Calculated properties

## Au₇Pb (space group Fm3̄m, no. 225)
EAM (force field) results
bulk elastic modulus: 130 GPa

## La₄AgO₇ (space group C2/m, no. 12)
SevenNet-0 (machine-learned potential) results
bulk elastic modulus: 95 GPa